Computed values

PBE gives TiVNi2Ga2 (P63/mmc) a volume of 13.5 Å³/atom.